Computed values

- amorphous ternary oxide containing indium and gallium in a mole ratio of 1 to 1, O atom (bonded to 1 In and 2 Ga; 2.81 Å from the defect) at an O vacancy (charge 0; the missing O was bonded to 3 In; nearest metals In at 1.8 Å, In at 2.0 Å, In at 2.0 Å, Ga at 3.2 Å and In at 3.6 Å): HSE06 on r2SCAN geometries (remark: such values missed their lab check; a learned potential made the glass) NQCC C_Q for ¹⁷O 6.32 MHz
- amorphous InGaZnO_x (In/Ga/Zn molar ratio 1/3/2), O atom (of a hydroxyl; neighbours Zn at 1.98 Å (which has 4 O), Ga at 2.08 Å (5 O), In at 2.21 Å (5 O); H at 1.016 Å; 1.02 Å from the defect) at interstitial H (charge -1; as a hydroxyl; nearest metals Zn at 2.2 Å, Ga at 2.5 Å, Ga at 2.7 Å, In at 2.8 Å and Ga at 3.0 Å): LAK on r2SCAN geometries (remark: such values missed their lab check; a learned potential made the glass; it may ionize in a larger cell; metals trap two of the electrons, and in HSE06 such forms are almost never as stable as charge +1; includes a lasting rearrangement of the glass) NQCC C_Q for ¹⁷O -2.46 MHz, asymmetry parameter of the nuclear quadrupole interaction 0.67